DFT results

mercuric molybdate (I4<sub>1</sub>/a) was studied in HSE06, where its theoretical smallest direct gap equals 3.18 eV.